Task: estimate the OFR2 result for VPt3Zn2 (space group P4/mmm) (-0.8% biaxial strain in the (001) plane).
Answer: density of electronic states g(E) within roughly 0.2 eV on either side of the Fermi level 0.514 states/eV per atom

Q: What does HISS give for EuPd3B (space group Pm-3m)?
A: The density of electronic states g(E) within roughly 0.2 eV on either side of the Fermi level is 0.533 states/eV per atom, the spin polarization near the Fermi level is 9.90 %, the C11 is 137.4 GPa, the C12 is 114.1 GPa, the C44 is -14.21 GPa and the max. atomic spin moment ms is 6.974 μB.

Task: estimate the HSE03 result for Ti3Pd5 (space group P4/mmm) (+2.4% uniaxial strain along [100], other dimensions held).
Answer: density of electronic states g(E) within roughly 0.2 eV on either side of the Fermi level 0.525 states/eV per atom, energy relative to the unstrained structure 5.676 meV/atom and uniaxial stress (+ tensile, − compressive) 4.894 GPa

Task: estimate the DFT (PBEsol) result for SrMgAg2In2 (space group P-3m1) (+0.5% biaxial strain in the (0001) plane).
Answer: density of electronic states g(E) within roughly 0.2 eV on either side of the Fermi level 0.432 states/eV per atom, energy relative to the unstrained structure 0.476 meV/atom and mean in-plane normal stress in the tension-positive convention 0.682 GPa

Task: estimate the r2SCAN-L result for Hf2TaPdSi4 (space group Pmm2).
Answer: density of electronic states g(E) within roughly 0.2 eV on either side of the Fermi level 0.551 states/eV per atom

Task: estimate the r2SCAN+rVV10 result for TiReSTe3 (space group P3m1).
Answer: density of electronic states g(E) within roughly 0.2 eV on either side of the Fermi level 0.560 states/eV per atom

Q: What does BLYP give for V2Sn (space group I4/mmm) (+4.5% biaxial strain in the (001) plane, other dimensions held)?
A: The density of electronic states g(E) within roughly 0.2 eV on either side of the Fermi level is 0.713 states/eV per atom and the mean Fermi velocity ⟨vF⟩ is 2.909 10⁵ m/s.

Q: What does rev-vdW-DF2 give for Re3S4Te2 (space group P3m1)?
A: The density of electronic states g(E) within roughly 0.2 eV on either side of the Fermi level is 0.834 states/eV per atom.

Task: estimate the r2SCAN meta-GGA result for HfNb3N4 (space group C2/m).
Answer: density of electronic states g(E) within roughly 0.2 eV on either side of the Fermi level 0.340 states/eV per atom

Q: What does r2SCAN+SOC give for SrCa3Cu4 (space group P3m1)?
A: The density of electronic states g(E) within roughly 0.2 eV on either side of the Fermi level is 0.519 states/eV per atom.

Q: What does DFT (PBEsol) give for Mo2N (space group I41/amd) (+0.8% uniaxial strain along [110])?
A: The density of electronic states g(E) within roughly 0.2 eV on either side of the Fermi level is 0.682 states/eV per atom, the energy relative to the unstrained structure is 0.912 meV/atom and the uniaxial stress (+ tensile, − compressive) is 3.195 GPa.

Task: estimate the DFT-LDA result for TiCo2As2 (space group P-3m1).
Answer: density of electronic states g(E) within roughly 0.2 eV on either side of the Fermi level 0.854 states/eV per atom